Computed values

a-SiO2 with free OH groups (restructured, HF uptake of 0.7 molecules nm⁻²), surface area of 1.45 nm² per cell
functional: RPBE//r²SCAN+rVV10
remark: a rebuilt layer, which a real surface needn't reach; one patch of a glass that a learned potential made
shift of the vacuum level from the unmodified surface (against the potential deep in the slab): 0.42 eV

fluorinated bixbyite In2O3(111) with 3.4 μ-F per nm², after each of 1.1 O per nm² was exchanged for 2 F, surface area of 1.78 nm² per cell
functional: r²SCAN+rVV10
shift of the vacuum level from the unmodified surface (against the potential deep in the slab): 0.02 eV

clean surface of amorphous InGaZnO4 following hydrogen adsorption to a coverage of 15.5 atoms/nm², surface area of 1.16 nm² per cell
functional: r²SCAN+rVV10
remark: a rebuilt layer, which a real surface needn't reach; electrons probably enter the slab's conduction band, so it's sensitive to the cell and method; one patch of a glass that a learned potential made
shift of the vacuum level from the unmodified surface (against the potential deep in the slab): -0.62 eV

Br/Ge(100), coverage 12.5 Br nm⁻², adsorbed on the clean p(2×2) buckled-dimer reconstruction, surface area of 1.28 nm² per cell
functional: r²SCAN+rVV10
remark: a rebuilt layer, which a real surface needn't reach; this method missed its lab check on level shifts
shift of the vacuum level from the unmodified surface (against the potential deep in the slab): 1.27 eV

AlN(0001) with every outermost Al singly capped (NH2:NH3 = 3:1), following NH2 → Br ligand exchange at 3.0 nm⁻², surface area of 1.00 nm² per cell
functional: RPBE//r²SCAN+rVV10
remark: a rebuilt layer, which a real surface needn't reach; the polar slab has an unscreened field
shift of the vacuum level from the unmodified surface (against the potential deep in the slab): 1.59 eV

F-containing a-Al2O3 after O → 2 F exchange at 2.7 O/nm² (rearranged structure), surface area of 1.11 nm² per cell
functional: RPBE//r²SCAN+rVV10
remark: one patch of a glass that a learned potential made
shift of the vacuum level from the unmodified surface (against the potential deep in the slab): 0.25 eV

m-HfO2(001) with 7.6 bridging OH nm⁻², after Br substitution of 5.7 OH nm⁻², surface area of 1.05 nm² per cell
functional: RPBE//r²SCAN+rVV10
shift of the vacuum level from the unmodified surface (against the potential deep in the slab): 1.46 eV

partially F-substituted Si(100)-(2×1) with one OH and one H per dimer and all OH on the same side of the row, 0.8 OH nm⁻² exchanged for F, surface area of 1.18 nm² per cell
functional: rev-vdW-DF2//r²SCAN+rVV10
remark: r2SCAN+rVV10 missed its lab check on level shifts
shift of the vacuum level from the unmodified surface (against the potential deep in the slab): 0.23 eV